We ran MACE-MPA-0 (machine-learned potential) on HfFe4Au (space group F-43m) and found that its lowest optical phonon at the zone centre (negative if imaginary) is 93.05 cm⁻¹.
We ran r²SCAN on HfGeSe4 (space group I41/a) (remark: without LO-TO splitting) and found that its top optical phonon is 253 cm⁻¹.
When Y2PtSi (space group Amm2) is calculated with PET-OMAD-S (machine-learned potential), the volume is 22 Å³ per atom.
We ran r²SCAN+SOC on Ag2ZnSnTe4 (space group I-4) (+0.75% equibiaxial strain in (001)) and found that its energy relative to the unstrained cell is 0.478 meV/atom and its mean in-plane stress, positive in tension is 0.314 GPa.
When WVSiGe3 (space group Amm2) is calculated with optB86b-vdW, the volume is 15 Å³ per atom.
When Zn2ZrO4 (space group Pbam) is calculated with DFT-LDA, the hole mass (harmonic mean over directions) is 1.462 m_e.
We ran GGA-PBEsol on Na2AgTlBr2Cl4 (space group P1) (remark: doubtful) and found that its hole mass (harmonic mean over directions) is 1.380 m_e.
We ran HSE on calcium pyrotantalate (space group C2/m) and found that its calculated band gap is 6.2 eV.
We ran DFT-LDA on AuSn (space group R-3m) (remark: doubtful: it includes the strain energy of another functional's geometry) and found that its energy relative to the P63/mmc structure is 61.42 meV/atom.
We ran GGA-PBEsol on NaAlPH (space group P63mc) (under 7.5 GPa) (remark: without LO-TO splitting) and found that its top optical phonon is 1715 cm⁻¹.
We ran rMS-RPBEl on CaRuAs (space group P-6m2) (remark: doubtful) and found that its mean Fermi velocity is 3.541 10⁵ m/s.
When Y2CuGa (space group Fm-3m) is calculated with PET-OMat-S (machine-learned potential), the energy of formation is -0.4 eV per atom.
We ran MACE-MPA-0+D3(BJ) (machine-learned potential) on CaMgSn2O6 (space group Imm2) (remark: doubtful: the cell and its end members may not have kept one structure) and found that its energy of mixing from CaSnO3 and MgSnO3 in the Imma structure is 12.67 meV/atom.
We ran r²SCAN+rVV10+SOC on YNiIn (space group P-62m) and found that its calculated band gap is 0.0 eV.
When Nb8Ni3Ru (space group C2/m) (-3% biaxial strain in the (001) plane) is calculated with GGA-PBEsol, the volume is 15 Å³ per atom.
When Cu4TiTe4 (space group I-42m) (-0.75% strain applied along the [110] axis) is calculated with DFT-LDA, the volume is 23 Å³ per atom.
When Fe2Ni3Pd (space group P4/mmm) is calculated with HSE (remark: doubtful: it relaxed to a cell whose proportions differ from the given one's by over 8%), the energy of formation is -0.2 eV per atom.
When TaNb5N6 (space group P-6m2) is calculated with r²SCAN, the density of states within about 0.4 eV of the Fermi level is 0.193 states/eV per atom.
When SiSSe (space group C2/m) (-4.5% equibiaxial strain in (001)) is calculated with HSE06+D3, the strain normal to the (001) plane is 0.993 %.
When TaPt2SSe5 (space group P3m1) is calculated with HSE06+D3(BJ), the volume is 20 Å³ per atom.
When SrHfAu2 (space group P4/mmm) is calculated with optB86b-vdW, the lowest optical phonon at the zone centre (negative if imaginary) is 64.94 cm⁻¹.
When RbFeF6 (space group R-3m) (on the lattice of RbRuF6) is calculated with SCAN, the calculated band gap is 2.1 eV.
We ran GGA-PBEsol on YHf2N3 (space group P-3m1) (-1% uniaxial strain along [0001]) and found that its density of states within about 0.2 eV of the Fermi level is 0.245 states/eV per atom, its energy relative to the unstrained cell is 1.410 meV/atom and its uniaxial stress, positive in tension is -3.759 GPa.
When MgLu2HfO6 (space group R3) is calculated with GGA-PBEsol, the shear modulus (Hill average) is 73.02 GPa, the Young's modulus (Hill average) is 188.2 GPa, the elastic constant C11 is 282.9 GPa, the elastic constant C12 is 134.6 GPa and the elastic constant C13 is 86.21 GPa.
When MoPd3 (space group Pmm2) is calculated with PET-OMAD-S (machine-learned potential), the bulk modulus is 224 GPa.
We ran GFN1-xTB (tight binding) on Ga2Al3P4As (space group Imm2) (under 4 GPa) and found that its lowest optical phonon at the zone centre (negative if imaginary) is 61.89 cm⁻¹.
When Pb2ZrTaO6 (space group R3m) is calculated with AM05, the calculated band gap is 0.0 eV.
We ran r²SCAN on Na2LiTaS4 (space group P-42m) (-2% strain applied along the [100] axis) and found that its volume is 35 Å³ per atom.
We ran HSE on Ca2Pt2Cd (space group Immm) and found that its energy of formation is -0.9 eV per atom.
When MgZn2In2O6 (space group R3m) is calculated with GGA-PBEsol, the elastic constant C13 is 86.24 GPa, the elastic constant C33 is 195.3 GPa, the elastic constant C44 is 46.27 GPa, the Poisson's ratio (Hill average) is 0.349, the longitudinal speed of sound in a polycrystal is 5.889 km/s and the transverse speed of sound in a polycrystal is 2.838 km/s.
When RhPt5 (space group P2/m) is calculated with HISS, the calculated band gap is 0.0 eV.
When Li3Co4Ni2Ge3 (space group Imm2) is calculated with PET-OMat-S (machine-learned potential), the bulk modulus is 146 GPa.